Computed values

compound & space group & system & method & result \\
\hline
Cu3Au-type TiPt$_{3}$ & - & (001) biaxial strain, ε = -2.4% & MS2 & N(E) within ~0.2 eV of E$_{F}$ 0.331 states/eV per atom; average electron speed at the Fermi level 3.220 10⁵ m/s \\
Co$_{4}$Al$_{3}$Fe & P4/mmm, No. 123 & - & DFT (PBE) & lattice parameter along the a axis 5.688 Å; c lattice constant 2.885 Å; D$_{calc}$ 6.626 g/cm3; avg. NN distance r$_{NN}$ 2.464 Å; shortest Co–X distance (X in the first shell) 2.452 Å; d$_{max}$ from Co to its first coordination shell 2.885 Å \\
InAlAsBi & P3m1, No. 156 & - & optB88-vdW & incompressibility 42 GPa \\
Pb2HfTiO6 & P4/mmm & at 10 GPa & MACE-MPA-0 (machine-learned potential) & cell volume per atom 12.8 Å^3/atom \\
SnPbO$_{2}$ & Cm, No. 8 & - & r2SCAN meta-GGA & electron effective mass m* 0.34 m_e \\
HfZr3O8 & Pmm2 & +6.75% shear strain between [100] and [010] & DFT (PBE) & avg. NN distance r$_{NN}$ 2.070 Å; shortest Zr–X distance (X in the first shell) 2.071 Å; d$_{max}$ from Zr to its first coordination shell 2.078 Å \\
Cr$_{2}$Nb$_{2}$C$_{3}$ & I4/mmm, No. 139 & - & DFT (PBEsol) & cell volume per atom 10.8 Å^3/atom \\
Ca2CdSnCl8 & P4mm & - & PBE+D3(BJ) & ΔE$_{f}$ -1.67 eV per atom \\